First-principles data

Within PBE, a sheet of GeSb2SeTe3 (remark: doubtful) is found to have an electron affinity of 4.94 eV. Nb substituting for Mo (site 1 of 2) in CaPbMo2O8 in I-4 (1 in 4) was studied in AM05 (remark: doubtful: it includes the strain energy of another functional's geometry), where its energy of substitution equals -0.27 eV.